Simulation summary

orthorhombic ordered SrHf$_{0.5}$Zr$_{0.5}$O$_3$ (space group Amm2) by AM05 → mean electron mass 0.59 m_e
YScInN3 (space group P3m1), +1.6% biaxial strain in the (10-10) plane by optB88-vdW → calculated band gap 1.08 eV
rhombohedral ordered AlP$_{0.5}$As$_{0.5}$ (space group R3m) by SevenNet-l3i5 (machine-learned potential) (remark: without LO-TO splitting) → top optical phonon 401 cm-1
rhombohedral Ag$_4$NaSn$_2$ (space group R$\bar{3}$m) by PBE+D3(BJ) (remark: doubtful: it includes the strain energy of another functional's geometry) → energy of formation 0.01 eV/atom
tetragonal C$_2$Hf$_5$N$_3$ (space group I4/mmm), +2.4% strain applied along the [001] axis by PET-OMat-S (machine-learned potential) → energy relative to the unstrained cell 8.789 meV/atom, uniaxial stress, positive in tension 9.401 GPa
trigonal Al$_2$InP$_3$ (space group P3m1), +3.6% [0001]/[1$\bar{1}$00] shear strain by GW (G0W0@LDA) → calculated band gap 1.76 eV
hexagonal Co$_2$FeNi (space group P$\bar{6}$m2) by PBE → net moment 1.57 μB/atom
1H-AlCaSi by PBE (remark: without LO-TO splitting) → top optical phonon 446 cm-1
cubic Fe$_4$NbZr (space group F$\bar{4}$3m) by LAK (remark: doubtful: it includes the strain energy of another functional's geometry) → energy of formation 0.07 eV/atom
orthorhombic CPbSiSn (space group Pmm2) by PBEsol → density of states within about 0.2 eV of the Fermi level 0.269 states/eV per atom, mean Fermi velocity 8.698 10⁵ m/s
TiTa3NbC5 (space group R3m), -2% uniaxial strain along [0001] by r2SCAN → density of states within about 0.2 eV of the Fermi level 0.268 states/eV per atom
tantalum diselenide, 2D sheet, isotropic in-plane strain of -1.2% by PBE → work function 5.34 eV